crystal  symmetry  experimental value  theory  remark  result
Ga₄Ir₂Co  R-3m  -  r2SCAN meta-GGA  -  net magnetic moment μ 0.15 μB/atom
Tl3YBi2S6  C2/m  -  r2SCAN+rVV10 shifted to the HSE06 gap  -  n(0) 3.15; electronic part of the relative permittivity (ε_el) 9.95; n(589 nm) 3.79; long-wavelength Δn 0.043; Δn(589 nm) 0.030; photon energy hν at the 1 per micron onset of direct absorption 2.11 eV
Rb2NaAlO3  C2/m  -  r2SCAN meta-GGA  -  atomic volume 17.2 Å3/atom
WCePbO₆  P-31c  -  r2SCAN with spin–orbit coupling  -  r²SCAN energy gap with spin-orbit interaction 1.33 eV
RhAcSbO  P4/nmm  -  r2SCAN meta-GGA  -  reflectance at 450 nm 29 %; reflectance at 550 nm 39 %; reflectance at 633 nm 42 %; reflectance at 650 nm 40 %
AlMn₂Y  Pmc2₁  -  r2SCAN meta-GGA  -  plasma frequency 1.38 eV; square root of the mean-square Fermi velocity 2.24 ×10⁵ m/s; electrical resistivity times electron MFP 61.0 ×10⁻¹⁶ Ω m²; ω_p,min 0.58 eV; maximum plasma frequency 1.72 eV; ρλ along the most favorable axis 39.2 ×10⁻¹⁶ Ω m²
AuPd₃Hf₂  P4mm  -  r2SCAN meta-GGA  -  occupation n_5d per Hf atom 2.9; normalized first moment of the occupied Hf 5d projected density of states about E_F -2.74 eV; occupation n_4d per Pd atom 9.2; normalized first moment of the occupied Pd 4d projected density of states about E_F -3.25 eV; occupation n_5d per Au atom 9.5; normalized first moment of the occupied Au 5d projected density of states about E_F -5.21 eV
ZnFe₃Sb₈  P2/m  -  r2SCAN meta-GGA  -  calculated density 7.61 g/cm^3
hcp Ir  P63/mmc  Ir (Fm-3m): longitudinal speed of sound 5285 m/s (polycrystal, 293 K); Ir (cubic, Fm-3m): transverse speed of sound 3.14 km/s (0 K), Debye temperature 420 K  r2SCAN meta-GGA  metallic, and in good metals electrons carry most of the heat  K/G 2.49; speed of sound (longitudinal) 5.08 km s⁻¹; sound velocity v_T (shear mode) 2.60 km s⁻¹; v_m 2.91 km s⁻¹; θ_Debye 357 K; glass limit of κ_lat 0.97 W/m-K
Nb₃HfS₆  P6₃22  -  r2SCAN meta-GGA  -  average Bader charge of Hf 2.01 e; average Bader charge of Nb 1.48 e; average Bader charge of S -1.08 e
Sc₆MnO₁₂  R-3  -  r2SCAN+U  -  bulk modulus 189 GPa
CoTi₄N₂  Cmcm  -  r2SCAN meta-GGA  -  single-crystal elastic constant C44 122 GPa; single-crystal elastic constant C55 142 GPa; single-crystal elastic constant C66 156 GPa
Te₃Cl₂ (tritellurium dichloride)  P2₁/c  -  r2SCAN+rVV10  -  occupation n_5s per Te atom 1.9; VBM-referenced center of mass of the occupied Te 5s partial DOS -10.90 eV; occupation n_5p per Te atom 3.7; VBM-referenced center of mass of the occupied Te 5p partial DOS -2.81 eV; occupation n_3p per Cl atom 5.5; VBM-referenced center of mass of the occupied Cl 3p partial DOS -2.74 eV
InCuNiTi  F-43m  -  r2SCAN meta-GGA  -  3d-projected local density of states at the Fermi level per eV per titanium atom 0.98; 3d-projected local density of states at the Fermi level per eV per nickel atom 0.38; 3d-projected local density of states at the Fermi level per eV per copper atom 0.14; 5s-projected local density of states at the Fermi level per eV per indium atom 0.010; 5p-projected local density of states at the Fermi level per eV per indium atom 0.20
LaAg6Al2  P4/mmm  -  r2SCAN meta-GGA  -  plasma frequency 4.79 eV; square root of the mean-square Fermi velocity 6.63 ×10⁵ m/s; electrical resistivity times electron MFP 15.2 ×10⁻¹⁶ Ω m²; ω_p,min 4.71 eV; maximum plasma frequency 4.94 eV; ρλ along the most favorable axis 14.2 ×10⁻¹⁶ Ω m²
Au₃Mn₂  C2/m  -  r2SCAN meta-GGA  -  ρ × λ (worst axis) 17.3 ×10⁻¹⁶ Ω m²
GaRuU  P-62m  -  r2SCAN meta-GGA  -  absorptive part ε_2 of the interband dielectric function averaged from 800 to 2500 nm 49
Zn₂Ni  P4/mmm  -  r2SCAN meta-GGA  -  nickel electric field gradient (V_zz) -2.47 ×10²¹ V/m²; asymmetry parameter η of the Ni EFG tensor 0.00; abs(C_Q) for Ni 9.66 MHz; position of the highest-frequency peak in the nickel NQR spectrum 4.83 MHz; zinc electric field gradient (V_zz) 10.2 ×10²¹ V/m²; asymmetry parameter η of the Zn EFG tensor 0.56
Ti2WRu  P4/mmm  -  r2SCAN meta-GGA  -  ruthenium electric field gradient (V_zz) -2.87 ×10²¹ V/m²; asymmetry parameter η of the Ru EFG tensor 0.00; abs(C_Q) for Ru 32.0 MHz; position of the highest-frequency peak in the ruthenium NQR spectrum 9.59 MHz
VTbB₄  Pbam  -  r2SCAN meta-GGA  -  Fermi-level density of states 0.18 per eV per atom
C10H13N3O  P-1  -  r2SCAN+rVV10  -  oxygen electric field gradient (V_zz) 14.1 ×10²¹ V/m²; asymmetry parameter η of the O EFG tensor 0.30; abs(C_Q) for O 8.75 MHz; position of the highest-frequency peak in the oxygen NQR spectrum 2.58 MHz
TlYS₂O₈  P-3m1  -  r2SCAN meta-GGA  -  occupation n_6s per Tl atom 2.0; VBM-referenced center of mass of the occupied Tl 6s partial DOS -1.77 eV; occupation n_6p per Tl atom 0.4; VBM-referenced center of mass of the occupied Tl 6p partial DOS -3.06 eV; occupation n_4d per Y atom 1.2; VBM-referenced center of mass of the occupied Y 4d partial DOS -4.19 eV
BaPt2In2  I4/mmm  -  r2SCAN meta-GGA  -  unscreened free-carrier plasma energy ħω_p 5.34 eV; minimum unscreened plasma energy over polarizations 4.57 eV; lowest plasmon frequency 11.11 eV; LSPR quality factor −ε′/ε″ (λ = 633 nm) 0.68; opaque-surface solar absorptance α_sol 37 %; T_vis of a 10 nm film 42 %
La2Zn2InGa  P3m1  -  r2SCAN meta-GGA  -  single-crystal elastic constant C11 122 GPa; single-crystal elastic constant C12 45.5 GPa; single-crystal elastic constant C13 39.6 GPa; single-crystal elastic constant C33 80.4 GPa; single-crystal elastic constant C44 54.7 GPa; single-crystal elastic constant C14 3.6 GPa